Na2LuMoO8P [Ibca, no. 73], Nb replacing Mo (Nb_{Mo}) / r²SCAN with HSE06 band edges (remark: further charges may be stable) / N_unpaired (q = +2): 1 / N_unpaired (q = 0): 1 / N_unpaired (q = -1): 0.00